DFT (PBEsol) predicts that HgAsP (#156) has a lowest optical phonon frequency at Γ (imaginary shown as negative) of 14.04 1/cm. HSE06 hybrid DFT gives CaMgGa$_2$Al(1 0 0) surface (#119) (t$_{film}$ = 10.6 Å) a workfunction of 3.93 eV. vdW-DF gives Ag$_\text{Ru}$ (site 1 of 3) in Ru$_2$Ge$_3$ (#116) (sublattice concentration 1/16) (remark: doubtful: it includes the strain energy of another functional's geometry) a substitution energy of 2.85 eV. DFT (PBEsol) gives Sr$_2$Cu$_3$S$_3$O$_2$ (#44) (remark: doubtful: the cell and its end members may not have kept one structure) a mixing energy relative to Sr$_2$Cu$_3$O$_5$ and Sr$_2$Cu$_3$S$_5$ in the Immm structure of 120.1 meV/atom. HSE06 hybrid DFT gives the (10-10) surface of Ti2Al (P-62m) (17.3 Å film) (remark: doubtful: it includes the strain energy of another functional's geometry) a specific surface energy of 1.91 J/m2. DFT (PBEsol) predicts that a film, in (100) orientation, of Pd$_8$Ag (≈8-Å-thick layer, film plane {110} in the underlying cubic frame) has an electronic density of states near the Fermi level (within about 0.2 eV) of 1.951 states/eV per atom. HSE06 hybrid DFT predicts that MnIr$_4$(1 1 0) surface (#87) (t$_{film}$ = 4.2 Å) (remark: not the ground state; doubtful: it includes the strain energy of another functional's geometry) has a specific surface energy of 3.39 J/m2. HISS gives CaP$_4$(0 1 0) surface (#14) (t$_{film}$ = 12.9 Å) a calculated lowest direct band-gap energy E$_{dir}$ of 1.757 eV.